First-principles data

r2SCAN+rVV10 shifted to the HSE06 gap run on BaAuTeF (space group P4/nmm) finished: refractive index at long wavelengths = 2.73, electronic permittivity = 7.47, refractive index at 589 nm = 3.12, birefringence at long wavelengths = 0.221, birefringence at 589 nm = 0.428, onset of direct absorption at 1 per μm = 1.90 eV
r2SCAN shifted to the HSE06 gap run on cubic F₆IrLiRb₂ (space group Fm3̄m, #225) finished: refractive index at long wavelengths = 1.58, electronic permittivity = 2.48, refractive index at 589 nm = 1.59, Abbe number = 76, onset of direct absorption at 1 per μm = 4.77 eV, calculated onset above band gap = 0.25 eV
r2SCAN+rVV10 shifted to the HSE06 gap run on H2SeO4 (space group P212121) finished: refractive index at long wavelengths = 1.68, electronic permittivity = 2.81, refractive index at 589 nm = 1.69, birefringence at long wavelengths = 0.059, birefringence at 589 nm = 0.060, Abbe number = 53
r2SCAN shifted to the HSE06 gap run on hexagonal CuLiP₂Sr₂ (space group P6̄m2, #187) finished: refractive index at long wavelengths = 2.91, electronic permittivity = 8.46, refractive index at 589 nm = 3.57, birefringence at long wavelengths = 0.117, birefringence at 589 nm = 0.358, onset of direct absorption at 1 per μm = 1.88 eV
r2SCAN+rVV10 shifted to the HSE06 gap run on K2LiScCl6 (space group P21/c) finished: refractive index at long wavelengths = 1.72, electronic permittivity = 2.95, refractive index at 589 nm = 1.75, birefringence at long wavelengths = 0.003, birefringence at 589 nm = 0.003, Abbe number = 36
r2SCAN shifted to the HSE06 gap run on monoclinic O₆PSrV (space group P2₁/c, #14) finished: refractive index at long wavelengths = 1.91, electronic permittivity = 3.64, refractive index at 589 nm = 1.96, birefringence at long wavelengths = 0.125, birefringence at 589 nm = 0.141, Abbe number = 24
r2SCAN+rVV10 shifted to the HSE06 gap run on Cs2CuCl4 (space group Pnma) finished: refractive index at long wavelengths = 1.69, electronic permittivity = 2.86, refractive index at 589 nm = 1.75, birefringence at long wavelengths = 0.057, birefringence at 589 nm = 0.115, onset of direct absorption at 1 per μm = 2.59 eV; vs experimental value: refractive index = 1.678 (at 589 nm, greatest principal value)
r2SCAN+rVV10 shifted to the HSE06 gap run on cubic Br₆Cs₂NaSm (space group Fm3̄m, #225) (remark: 4f levels left out) finished: refractive index at long wavelengths = 1.76, electronic permittivity = 3.09, refractive index at 589 nm = 1.79, Abbe number = 32, onset of direct absorption at 1 per μm = 5.52 eV, calculated onset above band gap = 0.16 eV